DFT results

## orthorhombic Cs2Mn7As4Te2 [Fmm2, #42]
r2SCAN+rVV10 results
remark: the magnetic order is undecided
highest magnetic moment on any atom: 4.14 μB
magnetisation μ0M: 0.15 T

## K2NiBrCl4 [P4/mmm]
r2SCAN+U+rVV10 results
highest magnetic moment on any atom: 1.02 μB
magnetisation μ0M: 0.00 T
E(lowest non-FM order) − E(FM): -58 meV per magnetic atom

## cubic EuSe [Pm-3m, #221]
r2SCAN+rVV10 results
highest magnetic moment on any atom: 6.91 μB
magnetisation μ0M: 1.60 T
magnitude of the spin polarization at the Fermi level: 100 %
E(lowest non-FM order) − E(FM): 22 meV per magnetic atom
observed: EuSe (Fm-3m): saturation magnetisation = 1.32 T; EuSe (NaCl type, Fm-3m): ordered moment = 6.96 μB (for Eu, extrapolated to 0 K)

## triclinic MnFe2TcO6 [P-1, #2]
r2SCAN+U results
highest magnetic moment on any atom: 3.98 μB
magnetisation μ0M: 0.22 T
E(lowest non-FM order) − E(FM): -170 meV per magnetic atom

## Bi2VO5 [Imm2]
r2SCAN+U results
highest magnetic moment on any atom: 0.67 μB
magnetisation μ0M: 0.00 T
E(lowest non-FM order) − E(FM): -24 meV per magnetic atom

## orthorhombic FeSnF7 [Cmc2_1, #36]
DFT (PBE) results
highest magnetic moment on any atom: 3.85 μB
magnetisation μ0M: 0.00 T
E(lowest non-FM order) − E(FM): -191 meV per magnetic atom

## MgFe2Br6 [Pnnm]
r2SCAN+U+rVV10 results
highest magnetic moment on any atom: 3.64 μB
magnetisation μ0M: 0.00 T
E(lowest non-FM order) − E(FM): -16 meV per magnetic atom

## V2OF2 [C2/c]
r2SCAN+U+rVV10 results
highest magnetic moment on any atom: 2.13 μB
magnetisation μ0M: 0.00 T
E(lowest non-FM order) − E(FM): -124 meV per magnetic atom

## FeHfO3 [R-3]
DFT (PBE) results
highest magnetic moment on any atom: 3.41 μB
magnetisation μ0M: 0.78 T
magnitude of the spin polarization at the Fermi level: 100 %
E(lowest non-FM order) − E(FM): 11 meV per magnetic atom

## orthorhombic CeMg3Al5 [Imma, #74]
DFT (PBE) results
highest magnetic moment on any atom: 0.47 μB
magnetisation μ0M: 0.00 T
magnitude of the spin polarization at the Fermi level: 0.0 %
E(lowest non-FM order) − E(FM): -1 meV per magnetic atom

## hexagonal UTa4C5 [P6_3/mmc, #194]
DFT (r2SCAN) results
remark: the magnetic order is undecided
highest magnetic moment on any atom: 1.12 μB
magnetisation μ0M: 0.00 T
magnitude of the spin polarization at the Fermi level: 0.0 %
E(lowest non-FM order) − E(FM): -1 meV per magnetic atom

## monoclinic GdLu3S6 [P2_1/m, #11]
r2SCAN+rVV10 results
highest magnetic moment on any atom: 6.98 μB
magnetisation μ0M: 0.37 T
E(lowest non-FM order) − E(FM): 0.0 meV per magnetic atom